Computed values

| formula | method | remark | result |
|---|---|---|---|
| a-Si₃₃.₇B₂.₅O₄₉.₁N₁₄.₇ | r²SCAN with HSE06's shift | a learned potential made the glass | calculated optical band gap (Tauc) 5.563 eV; RI at 633 nm 1.587 |
| a-Al-Na-O (cation ratio Al:Na = 71:29) | r²SCAN with HSE06's shift | a learned potential made the glass | calculated optical band gap (Tauc) 5.061 eV; RI at 633 nm 1.587 |
| a-(Hf₀.₆₄Ti₀.₃₆)O₂ | r²SCAN with HSE06's shift | a learned potential made the glass | calculated optical band gap (Tauc) 4.305 eV; RI at 633 nm 2.197 |
| amorphous silver-selenium (5 at.% Ag and 95 at.% Se) | r²SCAN with HSE06's shift | a learned potential made the glass; this method failed a lab check: Tauc gap, between like materials | calculated optical band gap (Tauc) 1.087 eV |
| amorphous gallium-germanium-selenium (26 at.% Ga, 28 at.% Ge and 46 at.% Se) | r²SCAN with HSE06's shift | a learned potential made the glass; this method failed a lab check: Tauc gap, between like materials | calculated optical band gap (Tauc) 0.978 eV |
| a-(Al₀.₈₄Y₀.₁₆)₂O₃ | r²SCAN with HSE06's shift | a learned potential made the glass | calculated optical band gap (Tauc) 5.929 eV; RI at 633 nm 1.740 |
| amorphous Ta-doped Al₂O₃ (5 cation % Ta) | r²SCAN with HSE06's shift | a learned potential made the glass | calculated optical band gap (Tauc) 5.401 eV; RI at 633 nm 1.703 |
| a-Ti-Si-Zn-O (cation ratio Ti:Si:Zn = 62:20:18) | r²SCAN with HSE06's shift | a learned potential made the glass | calculated optical band gap (Tauc) 4.200 eV; RI at 633 nm 2.146 |